DFT results

HSE06 defect energies with mass action predicts that WS2, doped with 10^19.3 cm⁻³ Ta, grown at 900 °C with anion share 0 (remark: in holes, at the solubility limit) has a log₁₀(doping limit/cm⁻³) of 20.61.
Our DFT code (r²SCAN) gives 4H-SiC grown at T = 1400 °C with anion share 0.5 and doped with Al to 10^17.7 cm^-3 (remark: in holes, at the solubility limit) a log₁₀(doping limit/cm⁻³) of 18.92.
VASP (PBEsol with hybrid band edges) gives 10^20.29 cm⁻³ Ga-doped germanium grown at a temperature of 700 °C (remark: in holes, at the solubility limit) a log₁₀(doping limit/cm⁻³) of 20.49.
HSE (33% exact exchange) defect energies in mass action gives GaAs doped to 10^19.4 cm⁻³ with beryllium, grown at 750 °C in 10^−1 bar of hydrogen with the anion chemical potential a fraction 0.5 of the way from the anion-poor to the anion-rich limit, and subsequently annealed at 400 °C (remark: in holes, at the solubility limit) a log₁₀(doping limit/cm⁻³) of 19.86.
VASP (PBEsol with hybrid band edges) predicts that Si, doped with 10^19.3 cm⁻³ Ga, grown at 1200 °C (remark: in holes, at the solubility limit) has a log₁₀(doping limit/cm⁻³) of 20.04.
VASP (PBEsol with hybrid band edges) gives ZnTe with 5% CdTe, doped with 10^19.75 cm⁻³ P, grown at 1000 °C with anion share 0.2 (remark: in holes, at the solubility limit) a log₁₀(doping limit/cm⁻³) of 19.33.
Our DFT code (r²SCAN) gives ZnTe–15% CdTe solid solution with 10^19.35 cm⁻³ P doping, grown at 1000 °C (anion share 0) (remark: in holes, at the solubility limit) a log₁₀(doping limit/cm⁻³) of 20.29.
Our DFT code (r²SCAN) predicts that 10^20.1 cm⁻³ Be-doped GaSb from growth at 700 °C and anion share 1 (remark: in holes, at the solubility limit) has a log₁₀(doping limit/cm⁻³) of 20.65.
VASP (PBEsol with hybrid band edges) predicts that SnSe, doped with 10^19.05 cm⁻³ Na, grown at 350 °C with anion share 1 (remark: in holes, at the solubility limit) has a log₁₀(doping limit/cm⁻³) of 19.62.
VASP (PBEsol) predicts that GaSb, doped with 10^18.5 cm⁻³ Zn, grown at 700 °C with anion share 0.85 (remark: in holes, at the solubility limit) has a log₁₀(doping limit/cm⁻³) of 20.78.
Our DFT code (r²SCAN) gives Be-doped cubic BN (10^19.65 cm⁻³) grown at 1700 °C with an anion share of 1 (remark: in holes, at the solubility limit) a log₁₀(doping limit/cm⁻³) of 19.56.
Our DFT code (r²SCAN) gives 10^17.2 cm⁻³ P-doped CdTe from growth at 1000 °C and anion share 0.25 (remark: in holes, at the solubility limit) a log₁₀(doping limit/cm⁻³) of 19.86.